When Al_Si in In6ZnSiN8 (#111) (substitution level 1/4) is calculated with r²SCAN+rVV10, the calculated gap between filled and empty levels is 0.000 eV.
When Re_Al in MnAl (manganese aluminum) (#221) (substitution level 1/16) is calculated with r2SCAN, the density of states within about 0.4 eV of the Fermi level is 0.486 states/eV per atom, the spin polarisation near the Fermi level is -39.11 % and the largest spin moment on one atom is 3.496 μB.
We ran r2SCAN on Sc_Nb in NbTa2Si2 (#127) (substitution level 1/6) and found that its density of states within about 0.4 eV of the Fermi level is 0.473 states/eV per atom.
When the (110) surface plane of zircon-type yttrium chromate(V) (d_slab = 5.0 Å) is calculated with BLYP, the largest spin moment on one atom is 0.886 μB.
When the (100) surface of Zr4TiIn3 (I4/mmm) (6.5 Å film) is calculated with PBEsol, the surface energy is 1.60 J/m2.
We ran MACE-MPA-0 (machine-learned potential) on Zr4C3P (#166) and found that its formation energy is -0.99 eV/atom.
We ran HISS on the (110) surface of Nb2MoCo (Fm-3m) (4.4 Å film) (remark: doubtful) and found that its work function is 4.46 eV.
When Cd_Mg in ZnYMg (#157) (substitution level 1/9) is calculated with HSE06, the density of states within about 0.4 eV of the Fermi level is 0.518 states/eV per atom.